| Compound | Space group | Case | Method | Density of states within about 0.4 eV of the Fermi level [states/eV per atom] |
|---|---|---|---|---|
| CaAu2Al | P6_3/mmc | - | HSE06 | 0.291 |
| Nb3Al5 | P4/mmm | Ge substituting for Al (next to 6 Al and 6 Nb), 1 in 20 | PBEsol | 0.466 |